Calculated properties

magnesium mercury sulfide Mg₂HgS₃ [Fdd2, #43], In-for-Hg substitution, 1 of 4 replaced by GGA-PBEsol → substitution energy 0.15 eV
titanium zinc nitride Ti₂ZnN [P6₃/mmc, #194], Pd-for-Zn substitution, 1 of 8 replaced by optB88-vdW (remark: doubtful: it includes the strain energy of another functional's geometry) → substitution energy -0.30 eV
Au7Ag5 [C2/m], Pb substituting for Ag (next to 5 Ag and 7 Au), 1 in 15 by DFT-LDA (remark: doubtful: it includes the strain energy of another functional's geometry) → substitution energy 0.58 eV
1T-NbSe₂, Re-for-Nb substitution, 1 of 9 replaced by SevenNet-l3i5 (machine-learned potential) (remark: doubtful: it includes the strain energy of another functional's geometry) → substitution energy 1.65 eV
Si₃Ge₂Sn [Cm, #8], Ga-for-Sn substitution (next to 4 Ge), 1 of 6 replaced by PET-OMAD-S (machine-learned potential) → substitution energy -0.29 eV
scandium indium sulfide Sc₃InS₆ [R3, #146], Sb-for-S substitution (site 2 of 2), 1 of 24 replaced by HSE06 hybrid DFT → substitution energy 3.30 eV
gallium aluminum arsenide Ga₇AlAs₈ [Cmm2, #35], C-for-As substitution (site 1 of 4), 1 of 16 replaced by SevenNet-l3i5 (machine-learned potential) → substitution energy 2.20 eV
BaPd₅ intermetallic [P6/mmm, #191], Ag-for-Pd substitution (6-fold site), 1 of 30 replaced by r2SCAN meta-GGA → substitution energy 0.04 eV